First-principles data

compound & symmetry & system & functional & remark & result \\
\hline
hexagonal La2O3 & P-3m1 & Si on La's site, net spin 1 μB at charge 0 and 0 μB at charge -1, in a metastable form at charge -1 & hybrid DFT (HSE06) & one charge is never the lowest (negative U); depends on the cell's size; such values missed their lab check & Franck–Condon relaxation energy in charge state 0 after a vertical transition from charge state -1 0.75 eV; S (q = 0, from the q = -1 geometry) 23; 1D effective phonon energy ħΩ, charge 0, 0/-1 CCD 24 meV; 1D effective phonon energy ħΩ, charge -1, 0/-1 CCD 23 meV \\
amorphous In-Ga-Zn oxide (In:Ga:Zn = 3:1:2) & - & Ga atom (neighbours O at 1.82, 1.84, 1.85 and 1.88 Å; nearest metal Zn at 2.98 Å; 4.24 Å from the defect) at an O vacancy with one H 2.7 Å away (charge 0; as H on metal; the missing O was bonded to 1 In, 1 Ga and 2 Zn; the metals nearest to the vacant site are Ga at 1.7 Å, In at 2.0 Å, Zn at 2.8 Å, Zn at 3.0 Å and Zn at 3.0 Å) & HSE06 on r2SCAN geometries & a learned potential made the glass; it may ionize in a larger cell; this form is never the stable one in HSE06 & s-channel spin population in the atom's projector augmented-wave sphere 0.002 electrons; atomic p spin population (PAW sphere) 0.001 electrons; d contribution to the atomic spin moment inside the PAW sphere 0.001 electrons \\
clean Si(001)-2×1, strained by +3.0% in its plane & - & reaction In (adatom) + Si (top layer) → In (top layer) + Si (adatom) (an adatom's exchange into the top layer), 2.51 nm² cell & transition-state theory on rev-vdW-DF2//r2SCAN+rVV10 & not checked against measurements; a bare dimer is flat rather than buckled in some state; a structure isn't fully relaxed; its electronic state is in doubt; on this stretched face a flat dimer may be lower & base-10 logarithm of the barrier-crossing rate constant in s⁻¹ at 400 °C -0.3; base-10 logarithm of the barrier-crossing rate constant in s⁻¹ at 600 °C 2.7; base-10 logarithm of the barrier-crossing rate constant in s⁻¹ at 800 °C 4.5; base-10 logarithm of the barrier-crossing rate constant in s⁻¹ at 1000 °C 5.8 \\
gas-phase protolysis Ta((CH3)3CN)(N(CH3)2)3 + CH3CH(CH3)OH → Ta(CH3CH(CH3)O)((CH3)3CN)(N(CH3)2)2 + HN(CH3)2 & - & - & PBE0-D3(BJ)//ωB97X-D3(BJ) & the same calculation in ωB97M-V missed its lab check on transition metals' reaction enthalpies & reaction enthalpy ΔHr (298 K) -62.4 kJ/mol \\
(101) surface of α-cristobalite SiO2 with 4.9 Q³ silanols/nm² & - & band of the O-H stretch of hydrogen-bonded OH bonded to Si (one mode per cell) at the reacting site after the step Zr-O-H* + HfCl4 → Zr-O-HfCl3* + HCl (earlier: ZrCl4 binds at O-H and loses Cl as HCl, then H2O replaces the grafted group's Cl with OH, releasing HCl (three times)), 1.6 nm² cell & r2SCAN+rVV10 & such values missed their lab check in r2SCAN+rVV10; the product may have lower forms & harmonic vibrational frequency 3546 cm⁻¹; harmonic wavenumber ν̃ of the deuterated analogue (D instead of H) 2587 cm⁻¹ \\
SiHBr3* → SiHBr2* + Br* on Si-terminated ZrSi2(021) (c < a < b) & - & - & RPBE//rev-vdW-DF2 & the saddle is mainly another motion than the bond's breaking & Ea,app (from the gas-phase reactant) 0.64 eV \\
wurtzite GaN & P6_3mc, no. 186 & B_Ga-Al_Ga complex, charge +1, Cs symmetry, local vibrational mode: the highest of 10 found about its light atoms & DFT (r2SCAN) & further local modes may be missing & harmonic frequency 922 cm⁻¹; harmonic local-mode frequency with boron-10 substituted for the defect's boron-11 atom 953 cm⁻¹ \\
reaction Ru(cod)(CO)3* → Ru(CO)3* + cod* on Ru(0001) precovered with 7.5 CO per nm² & - & 1.59 nm² cell, cod: 1,5-cyclooctadiene & harmonic transition-state theory on r2SCAN+rVV10//rev-vdW-DF2 & the same calculation in rev-vdW-DF2 missed its lab check on clean surfaces' barriers; only an estimate, as no saddle converged; may be too fast, as any rise to the separated fragments isn't counted & log10 of the reactive sticking probability at 300 °C, assuming no blocking by the layer 0.0 \\
aqueous process yielding SiF3(OP(O)(OH)2) + Zr(OH)4 from H3PO4 + Zr(OH)3(OSiF3) & - & undissociated molecules at 1 mol/L in pure water, no explicit solvent & ωB97M-V/SMD//B3LYP-D4 & checked against only a few measurements & ΔG at 25 °C 50.3 kJ/mol; ΔE_rxn (electronic) 57.9 kJ/mol \\
equilibrium [Hg(H2O)6]²⁺ + C10H12N2O8⁴⁻ ⇌ [Hg(C10H12N2O8)(H2O)]²⁻ + 5 H2O in aqueous solution & - & ligand, in any protonation state: ethylenediaminetetraacetate & LC-ωPBE-D3(BJ)/SMD//B3LYP-D4 with no outer waters & the same calculation in ωB97M-V/SMD missed its lab check; the method's mean absolute error on like measurements is 10.4 log units & log10 of the stability constant at 25 °C 46.6 \\
antipolar Pbca Hf0.5Zr0.5O2 (211) slab in vacuum (5 cation layers) & - & indexed on a 10.0 × 5.2 × 5.1 Å cell, Hf and Zr in alternate planes, with 4 × (O replaced by NH) on each face per 90 Å² cell & r2SCAN+rVV10 & not checked against measurements; sensitive to the arrangement of H & mean cation q_Bader (cation layer 1 from the higher-E_vac face) 2.60 e; mean cation q_Bader (cation layer 2 from the higher-E_vac face) 2.67 e; mean cation q_Bader (cation layer 3 from the higher-E_vac face) 2.67 e; mean cation q_Bader (cation layer 4 from the higher-E_vac face) 2.67 e; mean cation q_Bader (cation layer 5 from the higher-E_vac face) 2.59 e \\
TiN & Fm-3m, no. 225 & ordered alloy with iron at a site fraction x = 1/8 on the titanium sublattice, neutral Ti7FeN8 cell of symmetry Fm-3m, in tension along [100], other stresses relaxed & DFT (r2SCAN) & - & Fe-N bond length (most elongated bond of this type) under a tensile strain of 0% 2.149 Å; Fe-N bond length (most elongated bond of this type) under a tensile strain of 1% 2.176 Å; Fe-N bond length (most elongated bond of this type) under a tensile strain of 2.5% 2.218 Å; Fe-N bond length (most elongated bond of this type) under a tensile strain of 5% 2.288 Å; Fe-N bond length (most elongated bond of this type) under a tensile strain of 7.5% 2.359 Å; Fe-N bond length (most elongated bond of this type) under a tensile strain of 10% 2.430 Å \\
first transition state in the aqueous oxidation of the Si-Si bond of SiHF-Si on an edge of a ten-atom cage cut from silicon and capped with H, as on a (100) face (a cluster model of silicon) by H2SO5 & - & 3 further explicit waters, etchant at 1 mol/L, its parts already together, multistep oxidation; at this point: Si-O forms and H transfer & B3LYP-D4/C-PCM & - & Si–Si distance to the leaving group 2.354 Å; imaginary frequency magnitude 114 cm⁻¹; d(Si–O) of the forming bond 1.836 Å; angle between the forming bond and the leaving-group bond 96 ° \\
the gas-phase reaction HfCpCl3 → HfCpCl2 + Cl & - & - & PBE0-D3(BJ) & not checked against measurements & entropy change on reaction at a temperature of 298 K and a pressure of 1 bar 130 J/(mol K) \\
perovskite SrHfO3 with 1 Zn for Hf and 1 O vacancy in 8 formula units & - & lowest arrangement found, stress-free, space group P1 & r2SCAN+rVV10 & not checked against measurements & mean Sr–X distance (X = bonded atom) 2.687 Å; minimum Sr bond distance d_min 2.495 Å; ECoN(Sr) 8; greatest distance of any Sr atom from its ideal site 0.22 Å; mean Hf–X distance (X = bonded atom) 2.065 Å; minimum Hf bond distance d_min 1.889 Å \\
the gas-phase ligand exchange Ti(CH3)Cl3 + SiH(CH3)3 → TiH(CH3)Cl2 + SiCl(CH3)3 & - & - & ωB97X-D3(BJ) & - & singlet TS entropy relative to isolated reactants (T = 298 K, p = 1 bar) -177.9 J/(mol K); ΔZPE‡ (singlet, relative to separated reactants) 6.0 kJ/mol \\